Simulation summary

When cubic CsMnCl3 is calculated with r²SCAN+U, the net moment is 0.00 μB/atom. We ran r²SCAN+rVV10 on NdThGeP (space group I-4m2, #119) (remark: 4f moments left out) and found that its net moment is 0.00 μB/atom. We ran r2SCAN on MgFe4As2 (magnesium iron arsenide) (space group P4_2/mnm, #136) and found that its net moment is 1.58 μB/atom. We ran r2SCAN on wadeite-type Rb2TiSi3O9 and found that its net moment is 0.00 μB/atom. When FeRhS4 (iron rhodium sulfide) (space group P2_1/c, #14) is calculated with r2SCAN, the net moment is 0.14 μB/atom. We ran r2SCAN on RbCaScF6 (space group Ima2) and found that its net moment is 0.00 μB/atom. When Cs2SeBr6 (space group P-3m1, #164) is calculated with r²SCAN+rVV10, the net moment is 0.00 μB/atom. When TlSbSe2 (space group Amm2) is calculated with r²SCAN+rVV10, the net moment is 0.00 μB/atom. We ran r²SCAN+U on Ba2TiMoO6 (space group I4/mmm) and found that its net moment is 0.00 μB/atom. We ran r2SCAN on RbNi2N (space group Fd-3m) and found that its net moment is 0.50 μB/atom. When LaTi3Bi4 intermetallic (space group Fmmm, #69) is calculated with PBE, the net moment is 0.00 μB/atom. When Y2Co15Al2 intermetallic (space group R-3m, #166) is calculated with r2SCAN, the net moment is 1.23 μB/atom. We ran r²SCAN+U on ZrVF6 (space group P-31m) and found that its net moment is 0.00 μB/atom. When Ta2CN2 (space group R-3m, #166) is calculated with r²SCAN+rVV10, the net moment is 0.00 μB/atom. We ran r²SCAN+D4 on β-BiF3 and found that its net moment is 0.00 μB/atom. When NaReO3 (sodium rhenium oxide) (space group P2_1/c, #14) is calculated with r2SCAN (remark: the magnetic order is undecided), the net moment is 0.10 μB/atom. We ran r2SCAN on LaY2Ni9 intermetallic (space group R-3m, #166) and found that its net moment is 0.14 μB/atom. When CaAlSiN3 (space group P21) is calculated with r2SCAN, the net moment is 0.00 μB/atom. When Cs2SrV4O12 (space group P4/mmm) is calculated with PBE, the net moment is 0.00 μB/atom. When NaBa2InBi4 (space group Cm) is calculated with r2SCAN, the net moment is 0.00 μB/atom. When SrLuCuTe3 (strontium lutetium copper telluride) (space group Pnma, #62) is calculated with HSE06, the net moment is 0.00 μB/atom. We ran HSE06 on CuCN (space group P6_3mc, #186) and found that its net moment is 0.00 μB/atom. When W3P (tungsten phosphide) (space group I-42m, #121) is calculated with PBE, the net moment is 0.00 μB/atom. When PtZnGa intermetallic (space group P4/nmm, #129) is calculated with r2SCAN, the net moment is 0.00 μB/atom.